1. chlorine interstitial in the subsurface region of W(100), areal chlorine concentration 1.2 nm⁻², lowest-energy configuration with the atom 2.15–4.3 Å below the surface: rev-vdW-DF2 lowest of the three vibrational frequencies of Cl (host atoms fixed) 164 cm-1, second lowest of the three Cl normal-mode frequencies in a rigid host 498 cm-1, ν_max(Cl) (highest of 3 modes, fixed host) 516 cm-1
2. added chlorine atom in amorphous TiSi, in one cell, at the highest saddle of the easiest endless path, with nearby atoms Ti 2.27, Ti 2.32, Ti 2.34, Ti 2.51, Si 2.60 Å away: DFT-r2SCAN (remark: a learned potential made the glass; no mode is imaginary here, as the unstable one also moves the host) lowest of the three Cl vibrational frequencies with host atoms fixed 173 cm-1, middle of the three Cl normal-mode frequencies in a rigid host 285 cm-1, chlorine vibrational wavenumber in the fixed host (highest of three modes) 380 cm-1